First-principles data

According to rev-vdW-DF2, CH₃NHCH₂CH₂(ads) → CH₃NHCH₂CH(ads) + H(ads) on the Ni(111) surface has a r(C···H) of the scissile bond in the transition structure of 1.64 Å, a modulus of the imaginary harmonic frequency of the transition structure on a rigid slab of 872 cm-1, a net atomic Bader charges summed over the adsorbate in the transition state of -0.26 e and a zero-point energy contribution to the forward activation barrier of -0.17 eV.

According to rev-vdW-DF2, the reaction CHNH* → CNH* + H* on Si-terminated NbSi2(10-12) has a r(C···H) of the scissile bond in the transition structure of 1.51 Å, a modulus of the imaginary harmonic frequency of the transition structure on a rigid slab of 992 cm-1, a net atomic Bader charges summed over the adsorbate in the transition state of -1.83 e and a zero-point energy contribution to the forward activation barrier of -0.16 eV.